## WCrTi2C4 (R-3m)
GGA-PBEsol results
formation enthalpy: -0.47 eV per atom

## Ca3BN3 (P4/mmm), C substituting for N (next to 1 B), 1 in 12
GGA-PBEsol results
a-axis lattice constant: 3.510 Å
unit cell dimension c: 8.112 Å
average distance from the dopant site to its nearest neighbor: 1.427 Å
relative variation of the volume per atom: -0.034 %